Calculated properties

When BaLaNi2 [#38] is calculated with r2SCAN, the width of hyperbolic range is 0.00 eV and the mean interband ε2 from 800 to 2500 nm is 33.

We ran r2SCAN on ZrTaCr [#74] and found that its width of hyperbolic range is 0.00 eV and its mean interband ε2 from 800 to 2500 nm is 41.

When Ca2Pd4AlGe3 [P-4m2] is calculated with r2SCAN, the width of hyperbolic range is 0.00 eV and the mean interband ε2 from 800 to 2500 nm is 39.

When Ta2V3Cu [#194] is calculated with r2SCAN, the width of hyperbolic range is 0.00 eV and the mean interband ε2 from 800 to 2500 nm is 60.

When YRhPt4 [Cmmm] is calculated with r2SCAN, the width of hyperbolic range is 0.00 eV and the mean interband ε2 from 800 to 2500 nm is 58.

When BaPdAuGa2 [P4/nmm] is calculated with r2SCAN, the width of hyperbolic range is 0.00 eV and the mean interband ε2 from 800 to 2500 nm is 42.

When YSc4Ag5 [P4/mmm] is calculated with r2SCAN, the width of hyperbolic range is 0.00 eV and the mean interband ε2 from 800 to 2500 nm is 22.

When Sr6Ag2Al [Fmmm] is calculated with r2SCAN, the width of hyperbolic range is 0.00 eV and the mean interband ε2 from 800 to 2500 nm is 29.

We ran r2SCAN on HfZr3Rh4 [#123] and found that its width of hyperbolic range is 0.00 eV and its mean interband ε2 from 800 to 2500 nm is 21.

When Au3Zn2In2 [#12] is calculated with r2SCAN, the width of hyperbolic range is 0.00 eV and the mean interband ε2 from 800 to 2500 nm is 44.

When SrCaSi4 [I-4m2] is calculated with r2SCAN, the width of hyperbolic range is 0.00 eV and the mean interband ε2 from 800 to 2500 nm is 34.

We ran r2SCAN on Ca3Ir4In7 [#12] and found that its width of hyperbolic range is 0.00 eV and its mean interband ε2 from 800 to 2500 nm is 42.

When BaPd3Al5 [#63] is calculated with r2SCAN, the width of hyperbolic range is 0.00 eV and the mean interband ε2 from 800 to 2500 nm is 40.

We ran r2SCAN on CaPdIn4 [#51] and found that its width of hyperbolic range is 0.00 eV and its mean interband ε2 from 800 to 2500 nm is 46.

When Ba2Pd4GaSn3 [#115] is calculated with r2SCAN, the width of hyperbolic range is 0.00 eV and the mean interband ε2 from 800 to 2500 nm is 38.

We ran r2SCAN on HfTaB4 [P6/mmm] and found that its width of hyperbolic range is 0.00 eV and its mean interband ε2 from 800 to 2500 nm is 25.